Calculated properties

According to PBE, the BO2-terminated Ir/BaZrO3 interface at −2% strain with Ti in the interfacial region of the oxide has an oxide-equivalent thickness of the dead layer of 0.472 Å of SiO₂ and a W_sep of 2.75 J m⁻².